{"compound": "K3CrS3", "space_group": "C2/m", "method": "r2SCAN+rVV10", "b-axis hole effective mass [m0]": 15, "a-axis hole effective mass [m0]": 22}
{"compound": "TlPbUBr6", "space_group": "P-31c, No. 163", "method": "r2SCAN+U", "E_form [eV atom⁻¹]": -1.37}
{"compound": "Ba2Ag4Sn3Ge", "space_group": "P-4m2, No. 115", "method": "DFT-r2SCAN", "magnitude of C_Q(Ge) [MHz]": 48.2, "highest zero-field quadrupole resonance frequency of the Ge nuclei [MHz]": 8.03}
{"compound": "IrSe2F", "space_group": "C2/m, No. 12", "method": "DFT-r2SCAN", "mean Bader atomic volume of iridium [Å3]": 16.5, "mean Bader atomic volume of selenium [Å3]": 22.9, "mean Bader atomic volume of fluorine [Å3]": 12.9}